Calculated properties

Formula, Space group, Case, Theory, Remark, Result
Pca2_1 Hf0.5Zr0.5O2(001) ferroelectric capacitor with RuAl(110) top and bottom electrodes in short circuit, -, "6 cation planes thick, ordered alloy, CsCl-type RuAl strained to fit the film, abrupt single-domain model, polarization counted from cubic fluorite", r2SCAN+rVV10, this method missed its lab check; the film is so thin that its interfaces distort its middle; includes any change in the interface's bonding, change in electron Schottky barrier height on polarization reversal (P away from minus toward the electrode) 0.10 eV; thick-film-scaled ΔΦB for electrons (P away from electrode − P toward electrode) 0.11 eV; effective screening length λ_eff 0.009 Å
the gas-phase dissociative ionization e⁻ + SiMe3(OH) → SiMe3⁺ + OH + 2 e⁻, -, -, B2GP-PLYP-D3(BJ)//ωB97X-D3(BJ), not checked against measurements, thermodynamic threshold energy at 0 K 11.71 eV
"hydrogen interstitial (H_i) in low-density amorphous InGaZnO4, density 5.53 g/cc", -, 168-atom sample no. 8, HSE06 (relaxed in HSE06) + transition-state theory with r2SCAN prefactors, "a learned potential made the glass; the activation energy is too high, to judge by measurements", "activation energy for defect diffusion (charge +1, 100–400 °C) 1.41 eV; log10 of the diffusion pre-exponential factor D0 in cm²/s, charge state +1, 100 to 400 °C -0.8"
OSG (SiCOH) with one methyl group per three Si atoms (modeled as Si30C10O55H30), -, "reaction Si-CH3 + H2O → Si-OH + CH4 of one molecule with one Si-CH3 bond, at one 1.83 Å bond picked for a low transition state, with the attacked Si bonded to 3 O and 1 C, and the leaving C to 3 H and 1 Si at angles of 109°, 111° and 113° to the bond", r2SCAN on r2SCAN+rVV10 geometries, not checked against measurements; the glass is a bond-switching model, ΔE(free molecule + empty glass → pre-reaction complex) -0.21 eV
"bare, distorted (100) surface of cubic TaN", -, "Si atom (in SiH2; bonded to 2 H, and to N and 2 Ta of the surface) of reacted trisilylamine (split into SiH2 (on N and Ta), 3 × H (on Ta) and H4NSi2 (on N and Ta)), coverage 0.65 per nm²", r2SCAN ΔSCF on r2SCAN+rVV10 geometries, "not checked against measurements; the thin slab distorts; the surface is metastable, as it has a lower form; the slab is probably too thin, so it may be 0.4 eV off; other products may be lower", "ΔEB(Si 2p3/2) relative to Si bound to 3 H and N in gaseous SiH3(NSi2H6), after adding the work function Φ of the adsorbate-free surface -3.56 eV; initial-state part of the Si 2p3/2 shift (relative to Si bonded to 3 H and N in gaseous SiH3(NSi2H6), after adding the adsorbate-free surface's work function) -0.40 eV; final-state (screening) part of the Si 2p3/2 shift (relative to Si bonded to 3 H and N in gaseous SiH3(NSi2H6), after adding the adsorbate-free surface's work function) -3.16 eV"
H added to a Ga vacancy near the interface of amorphous SiO2 on amorphous InGaZnO4, -, 2.6 Å into the amorphous InGaZnO4 from interface 1, HSE06, one site in one model; includes a wider rearrangement of the stack; not checked against measurements, "detachment energy of hydrogen as a free atom, with the charge state staying at +1 5.24 eV; detachment energy of hydrogen as a free atom, with the charge state staying at -1 4.35 eV; detachment energy of hydrogen as a free atom, with the charge state staying at -2 4.96 eV; hydrogen binding energy (positive when bound, relative to the free atom) for a midgap Fermi level in amorphous InGaZnO4 4.89 eV; detachment energy of hydrogen as a free atom when the Fermi level lies at the conduction band edge of amorphous InGaZnO4 3.76 eV"
gas-phase ion-pair formation e⁻ + PH2(NEt2) → PH2⁻ + NEt2⁺ (rearranged) + e⁻, -, -, B2GP-PLYP-D3(BJ)//ωB97X-D3(BJ), not checked against measurements, thermodynamic threshold energy at 0 K 6.66 eV
ordered Hf0.5Zr0.5O2, P-1, "silicon replacing hafnium, an ordered alloy, with the pure elements as reservoirs", r2SCAN with HSE06 band edges, not checked against measurements, "defect formation energy with EF halfway between the VBM and CBM 4.80 eV; energetically most favorable charge state, Fermi level halfway between VBM and CBM 0.00 e"
silicon-germanium bond oxidation by an aqueous etchant of H2O2 plus NH3 in the Si(GeH3)(OH)2-GeH3 cluster used to model SiGe, -, "3 further explicit waters, etchant at 1 mol/L, its parts already together, multistep oxidation", B3LYP-D4/C-PCM, this method missed its lab check; ωB97M-V's barriers for Ge and SiGe are far above those from measured etch rates, increase in Gibbs energy at 25 °C across the pair of points setting the barrier in ωB97M-V 39.7 kJ/mol
the gas-phase dissociative electron attachment e⁻ + AlMe2(iPr) → AlMe(iPr)⁻ + CH3, -, -, CCSD(T)//ωB97X-D3(BJ), not checked against measurements, thermodynamic threshold energy at 0 K 2.45 eV
the gas-phase dissociative electron attachment e⁻ + WFCl5 → WFCl4⁻ + Cl, -, -, B2GP-PLYP-D3(BJ)//ωB97X-D3(BJ), not checked against measurements, thermodynamic threshold energy at 0 K -0.72 eV
amorphous Ga-Zn oxide (Ga:Zn = 1:1), -, "O atom (bonded to 1 Ga and 3 Zn; to 4 Zn without the defect; 2.68 Å from the defect) at an O vacancy holding one H (charge -1; as H on metal; the missing O was bonded to 1 Ga and 3 Zn; nearest metals Ga at 1.5 Å, Zn at 1.7 Å, Zn at 1.8 Å, Zn at 2.0 Å and Ga at 3.3 Å)", LAK on r2SCAN geometries, "such values missed their lab check; a learned potential made the glass; metals trap two of the electrons, and in HSE06 such forms are almost never as stable as charge +1", ¹⁷O QCC (C_Q) 1.65 MHz